uncoated RuAl(110) substrate, ordered monolayer of the sulfonic acid C10H5F17O3S (R-SO3H → RSO3* + ½ H2, R = 1H,1H,2H,2H-perfluorodecyl), surface density 2.28 molecules per nm², 2 in each cell by r2SCAN+rVV10 on rev-vdW-DF2 geometries (remark: not checked against measurements; r2SCAN+rVV10's magnetism here may be an artefact) => reaction energy per molecule relative to the uncoated surface and gas-phase molecules (negative = favorable) -2.48 eV, bare-surface work function Φ_0 4.82 eV
uncovered (0001) surface of the hexagonal phase of La₂O₃, ordered monolayer of the sulfonic acid C4H10O3S (R-SO3H → RSO3* + H*, R = butyl, H* on a surface anion), surface density 4.99 molecules per nm², 2 in each cell by rev-vdW-DF2 (remark: not checked against measurements; includes a rearrangement of the surface) => reaction energy per molecule relative to the uncoated surface and gas-phase molecules (negative = favorable) -2.29 eV, grafting energy per unit area from the vapour onto the ungrafted surface (negative = favourable) -11.4 eV/nm²
clean Ni(111), ordered monolayer of the phosphonic acid C12H27O3P (R-PO(OH)2 → RPO3* + H2, R = dodecyl), surface density 3.85 molecules per nm², 1 in each cell by rev-vdW-DF2 (remark: not checked against measurements) => reaction energy per molecule relative to the uncoated surface and gas-phase molecules (negative = favorable) -1.30 eV, grafting energy per unit area from the vapour onto the ungrafted surface (negative = favourable) -5.0 eV/nm², bare-surface work function Φ_0 5.37 eV
uncoated TiC(100) substrate, ordered monolayer of the thiol C12H26S (R-SH → RS* + ½ H2, R = dodecyl), surface density 5.36 molecules per nm², 1 in each cell by optB88-vdW on rev-vdW-DF2 geometries (remark: not checked against measurements) => reaction energy per molecule relative to the uncoated surface and gas-phase molecules (negative = favorable) -1.96 eV
clean Pt(111), ordered monolayer of the carboxylic acid C12H25NO2 (R-COOH → RCOO* + ½ H2, R = 11-aminoundecyl), surface density 3.75 molecules per nm², 1 in each cell by rev-vdW-DF2 (remark: not checked against measurements) => reaction energy per molecule relative to the uncoated surface and gas-phase molecules (negative = favorable) -1.20 eV, grafting energy per unit area from the vapour onto the ungrafted surface (negative = favourable) -4.5 eV/nm², bare-surface work function Φ_0 5.99 eV
bare β-Ga2O3(010), ordered monolayer of the alcohol C12H26O (R-OH → RO* + H*, R = dodecyl, H* on a surface anion), 2.91 molecules per nm², 2 per cell by r2SCAN+rVV10 on rev-vdW-DF2 geometries (remark: not checked against measurements; the uncoated surface has a lower, rebuilt form) => reaction energy per molecule relative to the uncoated surface and gas-phase molecules (negative = favorable) -3.12 eV
clean Cu(110), ordered monolayer of the phosphonic acid C18H39O3P (R-PO(OH)2 → RPO3H* + ½ H2, R = octadecyl), surface density 3.19 molecules per nm², 2 in each cell by r2SCAN+rVV10 on rev-vdW-DF2 geometries (remark: not checked against measurements; a thicker slab binds a little more weakly) => reaction energy per molecule relative to the uncoated surface and gas-phase molecules (negative = favorable) -3.50 eV
clean Ag(111), ordered monolayer of the phosphonic acid C11H25O4P (R-PO(OH)2 → RPO3H* + ½ H2, R = 11-hydroxyundecyl), surface density 4.63 molecules per nm², 1 in each cell by optB88-vdW on rev-vdW-DF2 geometries (remark: not checked against measurements) => reaction energy per molecule relative to the uncoated surface and gas-phase molecules (negative = favorable) -2.55 eV